We ran RPBE//rev-vdW-DF2 on the elementary step cyclo[C(C(C)(CH3))CHCHC(CH2)CHCH]* + O* -> cyclo[C(C(C)(CH3))CHCC(CH2)CHCH]* + OH* on the Ru(0001) surface (remark: not checked against measurements) and found that its reaction energy E_rxn, non-interacting separate adsorbates is 1.09 eV.
When gadolinium-doped wurtzite Al0.67Sc0.33N (12.5% of cation sites) (single-domain, fully relaxed Al26Sc16Gd6N48 supercell, one special quasi-random structure) is calculated with HSE06 (remark: the same calculation in r2SCAN+rVV10 missed its lab check), the d33 is 28.0 pm/V, the d31 is -10.7 pm/V, the d15 is -2.7 pm/V and the substrate-clamped piezoelectric response d33,f along c is 13.72 pm/V.